First-principles data

* LiBiO3 (space group R3c): DFT-LDA calculated electronic band gap 0.71 eV; vs experiment: LiBiO3 (Pccn): optical gap 1.7 eV (diffuse reflectance)
* Be3ZnSe4 (space group P3m1): revTPSS (remark: doubtful: it includes the strain energy of another functional's geometry) formation enthalpy -0.74 eV atom⁻¹
* Mg2PdZn (space group P4/mmm), +0.5% uniaxial strain along [001]: GGA-PBEsol density of states within about 0.2 eV of the Fermi energy 0.303 states/eV per atom
* rhombohedral Ti$_{4}$VCN$_{4}$ (space group R3m), +0.5% uniaxial strain along [0001]: GGA-PBE density of states within about 0.2 eV of the Fermi energy 0.472 states/eV per atom, energy relative to the unstrained structure 0.281 meV atom⁻¹, stress along the uniaxial loading direction (positive for tension) 2.115 GPa
* trigonal ZrCrN$_{2}$ (space group P$\bar{3}$m1): LDA (VWN) (remark: not the ground state) density of states within about 0.2 eV of the Fermi energy 0.449 states/eV per atom, Fermi-surface average of v$_{F}$ 2.523 10⁵ m/s, spin polarization around the Fermi energy 33.42 %, maximum local spin moment 2.021 Bohr magnetons
* Na2OsO4 (space group P-62m): SevenNet-l3i5 (machine-learned potential) formation enthalpy -1.35 eV atom⁻¹
* orthorhombic CaPbTi$_{2}$O$_{6}$ (space group Pmm2), at 2.5 GPa: PET-MAD-S 1.6 (machine-learned potential) (remark: doubtful: it relaxed to a cell whose proportions differ from the given one's by over 8%) average volume per atom 12.0 Å3/atom
* monoclinic ScVAlAs (space group Pm): GGA-PBEsol length of lattice vector a 5.166 Å, unit-cell edge length b 3.723 Å, unit-cell parameter c 6.779 Å, ρ$_{calc}$ 5.038 g cm⁻³, average nearest-neighbor distance 2.562 Å, β (conventional cell) 90.04 degrees
* Cd3GaN (space group Pm-3m): PET-OMAD-S (machine-learned potential) average volume per atom 18.7 Å3/atom
* orthorhombic ordered Sn$_{0.5}$Ge$_{0.5}$HfO$_{4}$ (space group Cmm2): HSEsol calculated electronic band gap 3.90 eV
* monoclinic ZrW$_{3}$Si$_{8}$ (space group Cm): SevenNet-l3i5 (machine-learned potential) (remark: doubtful: it relaxed to a cell whose proportions differ from the given one's by over 8%; without LO-TO splitting) ω$_{max}$(Γ) 451 1/cm
* rhombohedral HfNbCN (space group R3m), -1.5% uniaxial strain along [1-100]: r²SCAN calculated electronic band gap 0.00 eV
* Hf4PtMg (space group C2/m): GGA-PBE average volume per atom 20.7 Å3/atom
* WSe2 (space group P63/mmc), on the lattice of WS2: GW (G₀W₀@PBE) calculated electronic band gap 1.01 eV; vs experiment: unstrained WSe2 (P63/mmc): band gap 1.2 eV (indirect)
* orthorhombic SiSe$_{2}$, +1% biaxial strain in the (100) plane, other dimensions held: r²SCAN+rVV10 electron effective mass 0.70 m₀
* monoclinic Cr$_{4}$ZrMo$_{3}$N$_{8}$ (space group Cm), -1.2% uniaxial strain along [010]: GGA-PBEsol longest Zr–neighbour distance in the first coordination sphere 2.279 Å, average strain perpendicular to the loading direction 0.299 %